Simulation summary

Crystal; Symmetry; Method; Net magnetic moment [μB per atom]
Rh4SiAs3; Pm; r2SCAN meta-GGA; 0.00
SnTiO4; P2/c, #13; HSE06 hybrid DFT; 0.00
V15LiC8; Cm, #8; r2SCAN meta-GGA; 0.00
delta′-SrSiO3; P21/c; r2SCAN+rVV10; 0.00